{"compound": "amorphous InGaZnO4", "system": "Zn atom (bonded to 4 O; 3.50 Å from the defect) at an O vacancy (charge +2; the missing O was bonded to 3 In and 1 Zn; nearest metals In at 2.1 Å, Zn at 2.2 Å, In at 2.4 Å, In at 2.9 Å and Ga at 3.0 Å)", "method": "r²SCAN", "remark": "such values missed their lab check; a learned potential made the glass", "⁶⁷Zn quadrupole coupling C_Q (eQV_zz/h) [MHz]": 12.0, "EFG asymmetry parameter η": 0.77}